YScNb3C4 (yttrium scandium niobium carbide) (Cm)
functional: HSE06
near-Fermi-level density of states (DOS, window half-width ≈ 0.2 eV): 0.254 states/eV per atom

FeSe (P63/mmc)
functional: MN15-L
near-Fermi-level density of states (DOS, window half-width ≈ 0.2 eV): 0.917 states/eV per atom
average vF: 2.729 10⁵ m/s
spin polarisation of the electronic states near the Fermi level: -42.99 %
highest spin moment of any atom: 3.219 μ_B

CoNiAl2 intermetallic (Pmma)
functional: PBEsol
near-Fermi-level density of states (DOS, window half-width ≈ 0.2 eV): 0.561 states/eV per atom

Rh2Pt7 intermetallic (Fmmm)
functional: HSE06
near-Fermi-level density of states (DOS, window half-width ≈ 0.2 eV): 1.398 states/eV per atom